Simulation summary

When rhombohedral InSbTe$_3$ (space group R3m, No. 160) is calculated with r²SCAN+rVV10 with the gap of HSE06, with independent particles, the highest principal refractive index at 1550 nm is 4.28.

We ran r²SCAN+rVV10 on hexagonal ordered GaSe$_{0.5}$S$_{0.5}$ (space group P$\bar{6}$m2, No. 187) and found that its volume is 23.0 Å³/atom.

We ran r²SCAN on hexagonal FeHfGe (space group P$\bar{6}$2m, No. 189) and found that its shear modulus is 85 GPa and its Young's modulus is 213 GPa.

We ran r²SCAN, from the Fermi surface on rock-salt ScAs (space group Fm$\bar{3}$m, No. 225) and found that its mean plasma frequency is 2.62 eV.

We ran rev-vdW-DF2 on rhombohedral Sb$_2$Te$_2$S (space group R$\bar{3}$m, No. 166) and found that its formation energy is -0.19 eV/atom.

When Hg3BeS4 (space group I-42m) is calculated with r²SCAN, harmonic, the lowest optical phonon at Γ (negative if imaginary) by r2SCAN is 28 cm⁻¹, the highest phonon at Γ without the LO shift by r2SCAN is 489 cm⁻¹, the lowest phonon among the waves that double the cell (negative if imaginary) by r2SCAN is 22 cm⁻¹, the most imaginary phonon (negative, or 0 if there is none) by r2SCAN is 0 cm⁻¹, the top of the phonon spectrum by r2SCAN is 512 cm⁻¹ and the mean phonon frequency by r2SCAN is 202 cm⁻¹.

When tetragonal ScNi$_2$O$_4$(100) surface (space group I4$_1$/a, No. 88) is calculated with r²SCAN, the surface energy is 2.27 J/m2.

We ran r²SCAN+rVV10 on tetragonal Ga$_2$CdGeAs$_4$ (space group I$\bar{4}$2m, No. 121) and found that its lattice thermal conductivity along a at 300 K by the Boltzmann equation in r2SCAN is 12.63 W/(m K), its lattice thermal conductivity along b at 300 K by the Boltzmann equation in r2SCAN is 12.63 W/(m K), its lattice thermal conductivity along c at 300 K by the Boltzmann equation in r2SCAN is 11.73 W/(m K), its free path beyond which half of the heat is carried at 300 K by the Boltzmann equation in r2SCAN is 183.7 nm, its mean lattice thermal conductivity with one isotope of each element at 300 K by the Boltzmann equation in r2SCAN is 12.54 W/(m K) and its share of the heat-carrying phonons' scattering that is by four-phonon collisions at 300 K by the Boltzmann equation in r2SCAN is 10.6 %.

When orthorhombic ZnNdCsTe$_3$ (space group Cmcm, No. 63) is calculated with r²SCAN, the shear modulus is 10 GPa and the Young's modulus is 25 GPa.

We ran r²SCAN+U on orthorhombic MoLaO$_3$ (space group Pnma, No. 62) (temperature: 300) (remark: without scattering by spins) and found that its lattice thermal conductivity in its best direction at 300 K by the Boltzmann equation in r2SCAN+U is 5.42 W/(m K), its mean lattice thermal conductivity with one isotope of each element at 300 K by the Boltzmann equation in r2SCAN+U is 5.28 W/(m K), its lattice thermal conductivity along a at 300 K by the Boltzmann equation in r2SCAN+U is 5.28 W/(m K), its lattice thermal conductivity along b at 300 K by the Boltzmann equation in r2SCAN+U is 5.01 W/(m K) and its lattice thermal conductivity along c at 300 K by the Boltzmann equation in r2SCAN+U is 5.42 W/(m K).

We ran Boltzmann equation in r²SCAN+rVV10 on chalcopyrite SnMgAs$_2$ and found that its share of the lattice thermal conductivity that is tunnelling between modes at 300 K by the Boltzmann equation in r2SCAN is 0.93 %, its ratio of the lattice thermal conductivity in r2SCAN with dispersion forces at 300 K in the best direction to that in the worst is 1.04, its lattice thermal conductivity in r2SCAN with dispersion forces at 300 K in the worst direction is 12.9 W/(m K), its mean width of the phonons, as a share of their frequency, in r2SCAN with dispersion forces at 300 K is 0.8 % and its mean lattice thermal conductivity at 300 K by the Boltzmann equation in r2SCAN is 13.07 W/(m K).

When rhombohedral Sc$_7$NiBr$_{12}$ (space group R$\bar{3}$, No. 148) (temperature: 300) is calculated with Boltzmann equation in the hybrid HSE06 (remark: without scattering by spins, k-mesh untested), the mean lattice thermal conductivity at 300 K by the Boltzmann equation in HSE06 is 0.856 W/(m K), the lattice thermal conductivity in its worst direction at 300 K by the Boltzmann equation in HSE06 is 0.78 W/(m K) and the ratio of the best direction's lattice thermal conductivity to the worst's at 300 K by the Boltzmann equation in HSE06 is 1.28.

When Tl2CS3 (space group C2/c) is calculated with HSE, the calculated least direct gap is 2.88 eV, the calculated band gap with spin-orbit coupling is 2.64 eV, the density is 4.70 g/cm³ and the energy above competing phases is 91 meV/atom.

When rhombohedral Y$_2$SbSe (space group R$\bar{3}$m, No. 166) is calculated with r²SCAN, the mean ε2 of the transitions between bands from 800 to 2500 nm is 3.6, the mean absorption of a small sphere in water from 700 to 1350 nm is 18.3 μm² per μm³ and the mean absorption of a small sphere in water from 400 to 700 nm is 12.3 μm² per μm³.

We ran r²SCAN+U on rhombohedral Cr$_3$Zn$_3$O$_8$ (space group R$\bar{3}$m, No. 166) and found that its volume is 10.4 Å³/atom.

We ran HSE on orthorhombic ordered In$_{0.2}$Al$_{0.8}$Sb (space group Imm2, No. 44) and found that its calculated band gap is 1.60 eV.